We ran r²SCAN on ScCrC<sub>2</sub> [P6<sub>3</sub>/mmc] and found that its 11 component of the elastic stiffness tensor in Voigt notation is 342 GPa, its 12 component of the elastic stiffness tensor in Voigt notation is 106 GPa, its 13 component of the elastic stiffness tensor in Voigt notation is 100 GPa, its 33 component of the elastic stiffness tensor in Voigt notation is 417 GPa and its 44 component of the elastic stiffness tensor in Voigt notation is 158 GPa.